Computed values

Within r²SCAN+rVV10, the 180° polarization domain wall on (10-10) in wurtzite-structure GaP ((10-10) inversion domain boundary, IDB* structure, ε_xx = ε_yy = -3% with z ∥ c) is found to have a mean bond length d_av of Ga away from the domain wall of 2.318 Å, a mean bond distance around Ga atoms at the domain wall of 2.307 Å and an average Ga bond length at the saddle point of domain-wall motion of 2.289 Å.
Within r²SCAN+rVV10, a CaTiO3-based perovskite alloy with 2 La on the Ca sublattice and 2 Ga on the Ti sublattice per 8 formula units (one quasi-random cell, stress-free, space group Pm) (remark: not checked against measurements) is found to have a mean Ga–X distance (X = bonded atom) of 1.978 Å, a minimum Ga bond distance d_min of 1.953 Å, an effective co-ordination number of gallium of 6, a maximum displacement of gallium atoms from their ideal sites of 0.02 Å and a maximum displacement of oxygen atoms from their ideal sites of 0.45 Å.
Within r²SCAN+rVV10, the 180° polarization domain wall on (10-10) in wurtzite-structure GaN ((10-10) inversion domain boundary, IDB* structure, ε_xx = ε_yy = -3% with z ∥ c) is found to have a mean bond length d_av of Ga away from the domain wall of 1.915 Å, a mean bond distance around Ga atoms at the domain wall of 1.906 Å and an average Ga bond length at the saddle point of domain-wall motion of 1.897 Å.